DFT results

a free-standing (101) film of 6 cation layers cut from rutile (P42/mnm) TiO2, 2×1 cell, with 5 H2O taken up on each face per 50 Å² cell
functional: r2SCAN+rVV10
remark: not checked against measurements; these methods wrongly put other TiO2 phases below rutile
energy relative to the bulk rutile (P42/mnm) phase and free H2O at 0 K: -142.0 meV per cation